{"formula": "Cd8Se5Te3", "sg": "P3m1", "case": "-3% biaxial strain in the (0001) plane", "xc": "PBEsol", "average of the two in-plane principal stresses (tension taken as positive) [GPa]": -2.391}